Computed values

bare Au(111), ordered monolayer of the carboxylic acid C7H5F9O2 (R-COOH → RCOO* + ½ H2, R = 1H,1H,2H,2H-perfluorohexyl), 2.29 molecules per nm², 1 per cell; optB88-vdW on rev-vdW-DF2 geometries (remark: not checked against measurements; without the herringbone reconstruction); grafting energy per molecule from the vapour onto the ungrafted surface (favourable when negative) -0.47 eV